Within PBEsol, a (110)-oriented Ir4CuAl5 surface in P4/mmm (film thickness 4.2 Å) is found to have an E_surf of 2.2 J/m2.
a (100)-oriented Sc2CoAl4Ge2 surface in I4/mmm (film thickness 6.0 Å) was studied in PBEsol, where its E_surf equals 1.6 J/m2.
Within r2SCAN, a (110)-oriented Mn2CoSb surface in F-43m (film thickness 4.2 Å) (remark: doubtful: it includes the strain energy of another functional's geometry) is found to have an E_surf of 0.4 J/m2.
a (100)-oriented CaLa2Pt2 surface in P4/mbm (film thickness 7.9 Å) was studied in r2SCAN, where its E_surf equals 0.8 J/m2.
Within HSE06, a (11-20)-oriented Co2NiCu3 surface in P3m1 (film thickness 3.7 Å) (remark: doubtful: it includes the strain energy of another functional's geometry) is found to have an E_surf of 1.6 J/m2.
Within r2SCAN+SOC, the (100) surface of HfTa2Nb2C5 in C2/m (10.6 Å film) (remark: doubtful: it includes the strain energy of another functional's geometry) is found to have an E_surf of 2.4 J/m2.
a (010)-oriented AgInHfS3 surface in Cmcm (film thickness 15.0 Å) was studied in rMS-RPBEl (remark: doubtful: it includes the strain energy of another functional's geometry), where its E_surf equals 0.2 J/m2.
The (10-11) surface of Ta6Nb in R-3 (8.2 Å film) was studied in HSE06 (remark: doubtful: it includes the strain energy of another functional's geometry), where its E_surf equals 2.8 J/m2.
Within r2SCAN, the (10-10) surface of Zr3Ni4Si2 in P-62m (10.9 Å film) is found to have an E_surf of 2.3 J/m2.
Within WC, a (110)-oriented CaLa surface in P4/nmm (film thickness 10.5 Å) (remark: doubtful: it includes the strain energy of another functional's geometry) is found to have an E_surf of 0.8 J/m2.
a (100)-oriented Y2Rh2Zn surface in C2/c (film thickness 14.3 Å) was studied in HSE06 (remark: doubtful: it includes the strain energy of another functional's geometry), where its E_surf equals 1.3 J/m2.
Within LDA, the (110) surface of FeRhPdZn in F-43m (8.4 Å film) (remark: doubtful: it includes the strain energy of another functional's geometry) is found to have an E_surf of 2.0 J/m2.